{"compound": "AlN", "system": "(110)-oriented film, thickness ≈ 11 Å, B substituted for the outermost Al", "method": "DFT-PBEsol", "electron affinity (EA) [eV]": 5.28}
{"compound": "CdZnSSe (112̄0)", "space_group": "P3m1", "system": "t_film = 6.1 Å", "method": "DFT-PBE", "electron affinity (EA) [eV]": 3.94}
{"compound": "Ga₂AlP₃ (100)", "space_group": "Imm2", "system": "t_film = 7.7 Å", "method": "DFT-PBEsol", "electron affinity (EA) [eV]": 4.32}
{"compound": "ZnTe", "space_group": "P6422", "system": "(10-10) surface, 13.5 Å film", "measured": "ZnTe (F-43m): electron affinity = 3.5 eV (approximate value)", "method": "PBE+D3(BJ)", "electron affinity (EA) [eV]": 4.06}